Calculated properties

* TaVW2 (space group No. 10): DFT (PBE) average Ta-site bond length (14 nearest neighbors) 2.934 Å